Calculated properties

1. Sm2O2Se (P-3m1): r2SCAN (remark: 4f moments left out) total magnetic moment per atom 0.00 μB/atom
2. Na₂Ba₂O (Ibam): HSE06 total magnetic moment per atom 0.00 μB/atom
3. Cs₂SrCl₄ (I4/mmm): r2SCAN+rVV10 total magnetic moment per atom 0.00 μB/atom
4. Mg₂OsH₆ (R3̄): r2SCAN total magnetic moment per atom 0.00 μB/atom
5. ZrNi₂Pt (I4/mmm): r2SCAN total magnetic moment per atom 0.00 μB/atom
6. Th2BeSiB2 (Imm2): r2SCAN total magnetic moment per atom 0.00 μB/atom
7. Ti₂NH (P2₁/m): PBEsol total magnetic moment per atom 0.00 μB/atom
8. TiMoB₄ (Immm): r2SCAN total magnetic moment per atom 0.00 μB/atom